DFT results

Sc3RhN in Cmcm
functional: DFT-r2SCAN
remark: elastically unstable
D_calc: 5.18 g/cm^3

Mg4RhPt3 in P4/mmm
functional: DFT-r2SCAN
remark: elastically unstable
D_calc: 10.7 g/cm^3

sodium tin fluoride (Na₄Sn₃F₁₀) in C2/c
functional: DFT-r2SCAN
D_calc: 3.62 g/cm^3
expt.: density = 3.42 g/cm³ (single crystal, X-ray diffraction)

Y-Ni-Pt-Al compound Y₂NiPt₃Al₄ in P4̄m2
functional: DFT-r2SCAN
remark: elastically unstable
D_calc: 8.66 g/cm^3

AgAu4In in Cmmm
functional: DFT-r2SCAN
remark: elastically unstable
D_calc: 15.3 g/cm^3

Fe4(PO4)3(OH)3 in C2/c
functional: r²SCAN+U
D_calc: 3.50 g/cm^3

La5YMg2 in I4/mmm
functional: DFT-r2SCAN
remark: elastically unstable
D_calc: 5.10 g/cm^3

strontium palladium sulfide (SrPd₂S₃) in P4₁2₁2
functional: DFT-r2SCAN
remark: elastically unstable
D_calc: 4.76 g/cm^3